Computed values

| Formula | System | Method | Remark | ESP step change (top-side vacuum minus bottom-side vacuum) [V] | Shift of the ZrSe2 valence band maximum relative to that of the polar layer [eV] | Change in conduction band alignment (CBM of ZrSe2 referenced to the polar layer's CBM) [eV] | Mean electrostatic potential shift Δφ at the atoms of ZrSe2 minus that at the atoms of the polar layer [V] |
|---|---|---|---|---|---|---|---|
| single-layer ZrSe2 stacked on polar single-layer Al2Se3 with the α-In2Se3 structure | commensurate 1×1 on 1×1 cell with the polar layer strained, on reversal of that layer's dipole to point toward ZrSe2 instead of away | rev-vdW-DF2 | not checked against measurements; rough, as the gap is nearly or fully closed | 3.076 | -1.370 | -1.331 | 1.357 |